Simulation summary

gas-phase ion-pair formation e⁻ + HfCl3(OMe) → HfCl2(OMe)⁺ + Cl⁻ + e⁻ by ωB97M-V//ωB97X-D3(BJ) (remark: not checked against measurements) → thermochemical threshold energy at 0 K 8.83 eV
gas-phase dissociative ionization e⁻ + GaMe(AsH3) → Ga(AsH3) + CH3⁺ + 2 e⁻ by r2SCAN-D4//ωB97X-D3(BJ) (remark: not checked against measurements) → thermochemical threshold energy at 0 K 12.49 eV